Calculations on monoclinic CdZn3Te4 [Cm, #8] with PBEsol yield a cell volume per atom of 29.4 Å³/atom.

Calculations on Ta3W4Mo2 [P-3m1] with r2SCAN yield a cell volume per atom of 16.4 Å³/atom.

With LDA, we obtain for orthorhombic In3Ag5 [Amm2, #38] a cell volume per atom of 17.9 Å³/atom.

Calculations on monoclinic ScGaAl2N4 [Pm, #6] with PET-OMat-S+D3(BJ) (machine-learned potential) yield a cell volume per atom of 11.6 Å³/atom.

With r2SCAN, we obtain for orthorhombic BaRhCuSn2 [F222, #22] a cell volume per atom of 24.4 Å³/atom.

Calculations on Ca2Al2O5 [Ima2] with SevenNet-0 (machine-learned potential) yield a cell volume per atom of 11.6 Å³/atom.

Calculations on tetragonal ScFeGe [I4/mmm, #139] with PBEsol yield a cell volume per atom of 15.6 Å³/atom.

With HSE06, we obtain for TaRhCu4 [F-43m] a cell volume per atom of 12.7 Å³/atom.

Calculations on Ti2Cr2AlGa11 [Fmm2] with MACE-MPA-0 (machine-learned potential) yield a cell volume per atom of 15.4 Å³/atom.

Calculations on Ba8Zn4N4SbAs2P [Cm] with r2SCAN yield a cell volume per atom of 26.6 Å³/atom.

With PET-MAD-S 1.6 (machine-learned potential), we obtain for tetragonal W3Al4 [I4/mmm, #139] a cell volume per atom of 15.2 Å³/atom.

Calculations on hexagonal Y3AuZn2Al3 [P-62m, #189] with BEEF-vdW yield a cell volume per atom of 20.7 Å³/atom.